PrPd3S4 (Pm-3n): calculated and measured properties

Lattice constant a. Calculations give 6.62 Å with PBEsol. In the lab it is 6.699 Å (NaPt3O4 type, powder diffraction).